DFT results

[HSE06 (relaxed in HSE06)] interstitial H in amorphous In-Y-O with an In/Y atomic ratio of 5/1 (remark: a learned potential made the glass; probably too shallow; leaves out levels buried in the valence band): site-to-site standard deviation of the filled Kohn-Sham H level, q = -1 = 0.15 eV